Simulation summary

formula	space group	system	theory	remark	result
Sc5CN4	I4/m, no. 87	v_Sc⁰ defect (next to 2 C and 4 N), 30-atom cell	MS2	-	near-Fermi-level density of states (DOS, window half-width ≈ 0.4 eV) 0.344 states/eV per atom
VWIrRh5	Amm2	-	r²SCAN	-	computed energy gap 0.00 eV
HoB12	Fm-3m	-	LDA+U+SOC	-	near-Fermi-level density of states (DOS, window half-width ≈ 0.4 eV) 0.082 states/eV per atom; largest atomic spin magnetic moment 3.783 μB; magnitude of the largest atomic orbital magnetic moment 3.661 μB
HfTi2Ge2	P4/mbm	-	r2SCAN+SOC	-	near-Fermi-level density of states (DOS, window half-width ≈ 0.2 eV) 0.709 states/eV per atom
AlGaMgO4	Imma, no. 74	-	evGW0@r2SCAN	-	computed energy gap 6.75 eV
B2 NiAl	Pm-3m	Ag substituting for Ni, 1 in 16	r²SCAN	-	a 2.884 angstrom; mean distance between the dopant and its 8 nearest neighbours 2.587 angstrom; relative change in volume per atom 2.203 %
MgCd2S3	Cmc21	(100) surface, 6.1 Å film	WC	doubtful: it includes the strain energy of another functional's geometry	γ_surf 0.51 J/m^2
Al3Ag8	C2/m, no. 12	Al_Ag⁰ defect (site 3 of 4), 33-atom cell	LDA	-	near-Fermi-level density of states (DOS, window half-width ≈ 0.4 eV) 0.264 states/eV per atom
Cd4At7Cl	P1, no. 1	-	GGA-PBEsol	-	formation energy per atom -0.64 eV atom⁻¹
Sc2MoAl3	R-3m	neutral Mo-on-Sc antisite, 24-atom cell	MS-B86bl	-	near-Fermi-level density of states (DOS, window half-width ≈ 0.4 eV) 0.691 states/eV per atom
Pt3Al	I4/mcm	W substituting for Pt (site 1 of 2), 1 in 24	GGA-PBEsol	-	energy of substitution 1.21 eV
T′-lanthanum cuprate	-	Si_Cu defect, 1 in 5	vdW-DF	-	near-Fermi-level density of states (DOS, window half-width ≈ 0.4 eV) 0.173 states/eV per atom